First-principles data

orthorhombic ZrTi2Rh in Cmcm
functional: PBEsol
bulk modulus: 123 GPa

monoclinic Ge2B2O7 in C2/m
functional: HSE06
computed minimum direct energy gap: 4.93 eV

monoclinic CuSc2O3(TeO3) in Pc
functional: r2SCAN+rVV10
computed minimum direct energy gap: 1.58 eV

rhombohedral CuFeSc2O5 in R3m
functional: r2SCAN+U
formation enthalpy: -2.7 eV/atom